HSEsol gives AgMg2AlTe4 [I-42m, No. 121] (under 1.5 GPa) (remark: without LO-TO splitting) a highest Γ-point phonon frequency of 327 1/cm.
r2SCAN+D3(BJ) predicts that ordered Zr0.5Ti0.5Te2 [C2/m, No. 12] (under uniaxial strain of +1.2% in the [100] direction) (remark: without LO-TO splitting) has a highest Γ-point phonon frequency of 245 1/cm.
PET-OMAD-S (machine-learned potential) gives Ba2SrAl2As4 [C2/m, No. 12] (remark: without LO-TO splitting) a highest Γ-point phonon frequency of 356 1/cm.
r²SCAN predicts that GaAl3AsSb3 [R3m] (-3% uniaxial strain along [1-100]) (remark: without LO-TO splitting) has a highest Γ-point phonon frequency of 361 1/cm.